We ran r2SCAN on an ordered alloy with bismuth at a site fraction x = 1/8 on the phosphorus sublattice of indium monophosphide (F4̄3m, no. 216) (F4̄3m In₈P₇Bi cell, zero net charge, [111] tensile loading, transverse and shear stresses relaxed) and found that its shortest In-P distance (among the unstrained crystal's neighbours, at the highest stress) is 2.57 Å, its longest In-P distance (among the unstrained crystal's neighbours, at the highest stress) is 3.02 Å, its shortest In-Bi distance (among the unstrained crystal's neighbours, at the highest stress) is 2.83 Å and its longest In-Bi distance (among the unstrained crystal's neighbours, at the highest stress) is 3.01 Å. We ran r²SCAN ΔSCF on an O atom (neighbours Ga at 1.91 Å (which has 3 O), In at 2.20 Å (6 O), In at 2.25 Å (6 O), In at 2.27 Å (6 O); 2.53 Å from the defect) at an O vacancy with one H 2.0 Å away (charge -1; as H on metal; the missing O was bonded to 3 In and 1 Ga; the metals nearest to the vacant site are Ga at 1.8 Å, In at 1.8 Å, In at 2.2 Å, In at 2.4 Å and Ga at 3.8 Å) in amorphous mixed oxide of indium, gallium and zinc in the atomic proportions 3:2:1 (remark: not checked against measurements; a learned potential made the glass; it may ionize in a larger cell; metals trap two of the electrons, and in HSE06 such forms are almost never as stable as charge +1; without the cell's charged background, about 0.2 eV higher per unit of positive charge) and found that its core-level O 1s binding-energy shift (relative to its element's mean in the defect-free film) is -0.13 eV. When the N–Zr complex (N_O–Zr_La) in A-lanthanum sesquioxide (charge 0, on the O site with 4 La at 2.37 to 2.45 Å, atom: O with 1 Zr at 2.05 Å and 3 La at 2.46 to 2.61 Å, 2.0 Å from the defect) is calculated with HSE06 ΔSCF on r²SCAN geometries (remark: such values missed their lab check), the core-level O 1s binding-energy shift (relative to the same site in the perfect crystal) is 0.47 eV and the core-level O 1s binding-energy shift (relative to the mean over O's sites in the perfect crystal) is 0.60 eV. When the reaction O-Ni(C5H5)* + H2S → O-Ni(SH)* + CpH (co-reactant's ligand exchange; following O-H* + NiCp2 → O-Ni(C5H5)* + CpH; the grafted Ni is bonded to one O of the surface) on α-cristobalite SiO2(101) with 4.9 single silanols per nm² (1.63 nm² cell) is calculated with transition-state theory on HSE06-D3(BJ)//r²SCAN+rVV10 (remark: r2SCAN+rVV10 missed its lab check on barriers; a spin crossing wasn't calculated), the log10 of the rate of crossing the barrier in s⁻¹ (from the gas at 1 Torr, per free site, 100 °C) is -12.7, the log10 of the rate of crossing the barrier in s⁻¹ (from the gas at 1 Torr, per free site, 200 °C) is -9.7, the log10 of the rate of crossing the barrier in s⁻¹ (from the gas at 1 Torr, per free site, 300 °C) is -7.8 and the log10 of the rate of crossing the barrier in s⁻¹ (from the gas at 1 Torr, per free site, 400 °C) is -6.4. When diffusion of the Si vacancy along the (103)[010] symmetric tilt grain boundary in C11b MoSi2 is calculated with PBEsol (remark: not checked against measurements), the migration barrier in the easiest direction minus the bulk's, plus the segregation energy is -1.05 eV. When the Ti–Y complex (Ti_Hf–Y_Zr) in ordered Hf₀.₅Zr₀.₅O₂ (Pc, no. 7) (polar orthorhombic phase, Hf and Zr in alternate (001) planes, charge 0, spin 1/2, about C1 symmetry, nucleus: O with 1 Ti at 1.93 Å, 1 Zr at 2.29 Å and 1 Hf at 2.46 Å, 2.23 Å from the atom with the most spin) is calculated with HSE06 (remark: a lower, rearranged state exists), the isotropic ¹⁷O hyperfine coupling a is -53.8 MHz, the axial ¹⁷O hyperfine coupling b (A∥ = a + 2b) is -77.6 MHz, the quadrupole coupling eQVzz/h of ¹⁷O is -7.34 MHz, the field-gradient asymmetry η is 0.39, the net spin on the atom (in its Voronoi cell) is 0.492 electrons and the net s spin on the atom (in its PAW sphere) is 0.010 electrons. When an O atom (bonded to 1 In, 1 Ga and 2 Zn at 1.86 to 2.27 Å) in amorphous mixed oxide of indium, gallium and zinc in the atomic proportions 1:3:2 (non-defective cell, melt-quench realization 8) is calculated with r2SCAN (remark: such values missed their lab check; a learned potential made the glass), the quadrupole coupling C_Q of ¹⁷O is 2.40 MHz and the field-gradient asymmetry η is 0.54. When the Ca–Ti complex (Ca_Zr–Ti_Zr) in monoclinic zirconium(IV) oxide (charge -1, spin 1/2, about C1 symmetry, nucleus: Zr with 7 O at 2.05 to 2.22 Å, 2.2 Å from the atom with the most spin) is calculated with PBEsol on HSE06 geometries (remark: this charge is never the stable one), the quadrupole coupling eQVzz/h of ⁹¹Zr is -22.7 MHz and the net spin on the atom (in its Voronoi cell) is -0.005 electrons. We ran RPBE on Rh on a lattice site (Rh_Ti) in α-titanium (remark: the same calculation in PBEsol missed its lab check) and found that its lowest principal value of the elastic dipole (positive if it expands the crystal) is -4.3 eV, its middle principal value of the elastic dipole (positive if it expands the crystal) is -3.4 eV and its highest principal value of the elastic dipole (positive if it expands the crystal) is -3.4 eV. We ran HSE06 on r²SCAN geometries on an H atom (neighbours Ga at 1.53 Å (which has 4 O); nearest O at 2.72 and 2.86 Å) at an O vacancy holding two H (charge 0; as two H on metals; the missing O was bonded to 2 In and 1 Ga; nearest metals Ga at 1.9 Å, Ga at 2.7 Å, In at 2.9 Å, Ga at 3.2 Å and In at 3.3 Å) in a-In-Ga-O (cation ratio In:Ga = 1:2) (remark: such values missed their lab check, which had only other elements; a learned potential made the glass) and found that its quadrupole coupling C_Q of ²H is 0.080 MHz and its field-gradient asymmetry η is 0.02. We ran r2SCAN on a Mg atom occupying an Al lattice site (Mg_Al) in rhodium aluminide (Pm3̄m, no. 221) (remark: not checked against measurements) and found that its solution energy (against bulk Mg and bulk Al) is 0.55 eV. We ran HSE06 on r²SCAN geometries on an O atom (bonded to 1 In and 3 Zn at 1.94 to 2.15 Å) in a-In-Zn-O (cation ratio In:Zn = 1:3) (non-defective cell, melt-quench realization 6) (remark: such values missed their lab check; a learned potential made the glass) and found that its quadrupole coupling C_Q of ¹⁷O is -2.34 MHz. When the elementary step CNH* + * → NH* + C* on Pt(111) is calculated with optB88-vdW//rev-vdW-DF2 (remark: the same calculation in rev-vdW-DF2 missed its lab check; the saddle has no imaginary mode on a rigid slab; a much lower path may exist), the activation barrier from the adsorbed reactant is 2.09 eV. When H_i near the interfaces of the HfO₂/SiO₂/Si(110) stack (0.1 Å into the Si from interface 1, the upper (110) face of Si against SiO2, bonded to 1 O at charge +1, bonded to 1 Si at charge -1) is calculated with HSE06 (remark: one site in one model; its rebonding leaves an atom further out short of a bond; this method missed its lab check), the isotropic Si-29 hyperfine coupling of the atom with the most spin (charge state 0) is -240.1 MHz. We ran r²SCAN+rVV10 on w-ZnS:Cd with Cd at 33.3% of cation sites (fully relaxed Zn₃₂Cd₁₆S₄₈ supercell, one special quasi-random structure) and found that its density is 4.451 g/cm³, its effective polar phonon frequency (perpendicular to c) is 261 cm-1 and its effective polar phonon frequency (along c) is 257 cm-1. We ran r²SCAN on HSE06 geometries on the Sc–Si complex (Sc_Hf–Si_Hf) in monoclinic hafnium(IV) oxide (charge 0, spin 1/2, about C1 symmetry, nucleus: O with 1 Si at 1.83 Å and 2 Hf at 2.11 Å, 2.48 Å from the atom with the most spin) (remark: a lower, rearranged state exists) and found that its quadrupole coupling eQVzz/h of ¹⁷O is -2.71 MHz and its net spin on the atom (in its Voronoi cell) is 0.023 electrons.